DFT results

## A15 W3Si [Pm-3n], neutral H interstitial, 32-atom cell, Si-rich
r²SCAN+D3(BJ)+SOC results
formation energy: 1.38 eV